DFT results

Task: estimate the HSE06 on r²SCAN geometries result for Ta substituting for Si at an undissociated screw dislocation in elemental silicon (space group Fd3̄m) (Burgers vector 1/2⟨110⟩, line along ⟨110⟩, core structure: glide set, reconstructed with a double period, one defect per 15.4 Å of line) (remark: the same calculation in r2SCAN missed its lab check).
Answer: segregation energy to the dislocation with EF at VBM + 0.22 eV, sign chosen so that positive means attraction 1.56 eV and segregation energy to the dislocation with EF at VBM + 0.95 eV, sign chosen so that positive means attraction 1.60 eV

Q: What does DFT (r2SCAN) give for Se substituting for N at an a-type threading edge dislocation (TED) in gallium mononitride (space group P6₃mc) (Burgers vector 1/3⟨11-20⟩, line along [0001], glide plane (1-100), core structure: 8 ring, one defect per 10.4 Å of line) (remark: this method missed its lab check in Si; the clean core has a lower form, which was corrected for; the core shifts or is rebuilt, so it depends on the defects' spacing)?
A: The Eb to the dislocation (q = +1, Eb > 0 attractive) is 2.86 eV.

Q: What does dielectric-dependent r²SCAN hybrid on r²SCAN geometries give for H_i at the P core of the full 60° dislocation in indium monophosphide (space group F4̄3m) (Burgers vector 1/2⟨110⟩, line along ⟨110⟩, glide plane (111), core structure: glide set, with a 5/7 ring and a single period, one defect per 16.7 Å of line) (remark: the same calculation in r2SCAN missed its lab check in Si; includes the potential of a charged line, which depends on the cell)?
A: The Eb to the dislocation (q = +1, Eb > 0 attractive) is 1.52 eV.

Q: What does HSE06 on r²SCAN geometries give for P on Ga's site at the Ga core of the 90° Shockley partial in GaAs (space group F-43m) (Burgers vector 1/6⟨112⟩, line along ⟨110⟩, glide plane (111), core structure: glide set, with the double-period reconstruction, one defect per 16.0 Å of line) (remark: the same calculation in r2SCAN missed its lab check in Si)?
A: The Eb to the dislocation (q = 0, Eb > 0 attractive) is 1.60 eV.

Task: estimate the HSE06 on r²SCAN geometries result for germanium on the antimony sublattice at the Sb-core 30° Shockley partial dislocation in gallium(III) antimonide (space group F4̄3m) (Burgers vector 1/6⟨112⟩, line along ⟨110⟩, glide plane (111), core structure: glide set, with its core atoms paired along the line, one defect per 17.3 Å of line) (remark: the same calculation in r2SCAN missed its lab check in Si; includes the potential of a charged line, which depends on the cell; an electronic state is unsure).
Answer: segregation energy to the dislocation with EF at VBM + 0.1 eV, sign chosen so that positive means attraction 0.29 eV and segregation energy to the dislocation with EF at VBM + 0.65 eV, sign chosen so that positive means attraction 0.29 eV

Task: estimate the DFT (PBEsol) result for Cl occupying an interstitial site at a ⟨100⟩ dislocation of edge character in elemental tantalum (space group Im3̄m) (slip vector ⟨100⟩ on (011), line sense along ⟨011⟩, one defect per 9.3 Å of dislocation length) (remark: the same calculation in r2SCAN missed its lab check).
Answer: binding energy to the dislocation (positive = attractive) 2.84 eV

Q: What does DFT (r2SCAN) give for Sn_Zn at a perfect a-type screw dislocation in the basal plane in zinc monoxide (space group P6₃mc) (Burgers vector 1/3⟨11-20⟩, line along ⟨11-20⟩, core structure: shuffle set, in the middle of a six-membered ring, one defect per 12.9 Å of line) (remark: this method missed its lab check in Si; the core shifts or is rebuilt, so it depends on the defects' spacing)?
A: The segregation energy to the dislocation with EF at VBM + 0.01 eV, sign chosen so that positive means attraction is 0.42 eV and the segregation energy to the dislocation with EF at VBM + 1.19 eV, sign chosen so that positive means attraction is 0.42 eV.

Task: estimate the r²SCAN on PBEsol geometries result for S on Mo's site at the ⟨100⟩ edge dislocation in Mo (space group Im-3m) (Burgers vector ⟨100⟩, line along ⟨011⟩, glide plane (011), one defect per 8.9 Å of line) (remark: this method missed its lab check in other metals).
Answer: binding energy to the dislocation (positive = attractive) 3.04 eV

Q: What does DFT (r2SCAN) give for Be substituting for B at an undissociated screw dislocation in boron nitride (space group F4̄3m) (b = 1/2⟨110⟩, line direction ⟨110⟩, lowest-energy core structure found, one defect per 10.2 Å of line) (remark: this method missed its lab check in Si)?
A: The Eb to the dislocation (q = -1, Eb > 0 attractive) is 0.71 eV.

Q: What does HSE06 on r²SCAN geometries give for Mn substituting for Ge at the 90° Shockley partial in germanium (space group Fd3̄m) (Burgers vector 1/6⟨112⟩, line along ⟨110⟩, glide plane (111), core structure: glide set, with the double-period reconstruction, one defect per 16.1 Å of line) (remark: the same calculation in r2SCAN missed its lab check in Si; an electronic state is unsure)?
A: The binding energy to the dislocation (positive = attractive) for a mid-gap Fermi level, charge state -1 at the core and -2 in the bulk is 1.03 eV and the Eb to the dislocation (q = -1, Eb > 0 attractive) is 1.09 eV.

Task: estimate the dielectric-dependent r²SCAN hybrid on r²SCAN geometries result for interstitial Ag at the perfect screw dislocation in ZnS (space group F-43m) (Burgers vector 1/2⟨110⟩, line along ⟨110⟩, core structure: shuffle set, in the middle of a six-membered ring, one defect per 15.2 Å of line) (remark: the same calculation in r2SCAN missed its lab check in Si; the core shifts or is rebuilt, so it depends on the defects' spacing).
Answer: Eb to the dislocation (q = +1, Eb > 0 attractive) 1.28 eV

Task: estimate the DFT (r2SCAN) result for Si on B's site at the As core of the 30° Shockley partial in BAs (space group F-43m) (Burgers vector 1/6⟨112⟩, line along ⟨110⟩, glide plane (111), core structure: glide set, with its core atoms paired along the line, one defect per 13.5 Å of line) (remark: this method missed its lab check in Si; includes the potential of a charged line, which depends on the cell).
Answer: Eb to the dislocation (q = +1, Eb > 0 attractive) 0.38 eV

Q: What does DFT (r2SCAN) give for substitutional P on the N site at a mixed-type threading dislocation with b = a + c in aluminium nitride (space group P6₃mc) (slip vector 1/3⟨11-23⟩, slip plane (11̄00), line sense [0001], minimum-energy core found, single defect in a cell 10.0 Å long along the line) (remark: this method missed its lab check in Si; may not be converged with the cell's size)?
A: The segregation energy to the dislocation with EF at VBM + 0.9 eV, sign chosen so that positive means attraction is 4.93 eV and the segregation energy to the dislocation with EF at VBM + 3.58 eV, sign chosen so that positive means attraction is 4.45 eV.

Q: What does DFT (r2SCAN) give for W on C's site at the 90° Shockley partial in C (space group Fd-3m) (Burgers vector 1/6⟨112⟩, line along ⟨110⟩, glide plane (111), core structure: glide set, with the double-period reconstruction, one defect per 10.1 Å of line) (remark: this method missed its lab check in Si)?
A: The Eb to the dislocation (q = 0, Eb > 0 attractive) is 5.81 eV, the Eb to the dislocation (q = +1, Eb > 0 attractive) is 5.50 eV and the Eb to the dislocation (q = -1, Eb > 0 attractive) is 6.26 eV.

Q: What does DFT (r2SCAN) give for In_Si at the Si core of the Lomer edge dislocation in carborundum (space group F4̄3m) (Burgers vector 1/2⟨110⟩, line along ⟨110⟩, glide plane (001), core structure: 5/7 ring, one defect per 12.3 Å of line) (remark: this method missed its lab check in Si; the crystal between the cell's cores is strongly sheared)?
A: The segregation energy to the dislocation with EF at VBM + 0.34 eV, sign chosen so that positive means attraction is 1.94 eV and the segregation energy to the dislocation with EF at VBM + 1.66 eV, sign chosen so that positive means attraction is 1.75 eV.

Q: What does RPBE on PBEsol geometries give for the niobium vacancy at the screw dislocation with b = 1/2⟨111⟩ in columbium (space group Im3̄m) (dislocation with b = 1/2⟨111⟩ lying along ⟨111⟩, defect–image distance 8.5 Å along the line) (remark: the same calculation in r2SCAN missed its lab check in other metals)?
A: The binding energy to the dislocation (positive = attractive) is 0.51 eV.

Q: What does DFT (PBEsol) give for substitutional In (Pt site) at the 1/2⟨110⟩ dislocation of 60° character in platinum (space group Fm3̄m) (1/2⟨110⟩(111) slip system, dislocation line along ⟨110⟩, one defect every 8.3 Å along the dislocation) (remark: the same calculation in r2SCAN missed its lab check in other metals)?
A: The binding energy to the dislocation (positive = attractive) is 0.43 eV.